First-principles data

r2SCANh run on CdSn₃GeTe₂Se₃ (P3m1) finished: calculated band gap = 1.2 eV
r2SCAN+rVV10 run on BiTiSe₂ (R-3m) (remark: the magnetic order is undecided) finished: largest atomic moment = 0.17 μB, magnetisation = 0.00 T, size of the spin polarisation at Fermi level = 0.00 %, lead of parallel spins over the best other order = -1 meV per magnetic atom
r2SCAN run on Ti2AsS (P-6m2) finished: bulk modulus = 131 GPa
r2SCAN run on Sc4AlB6 (Cmmm) finished: calculated band gap = 0.0 eV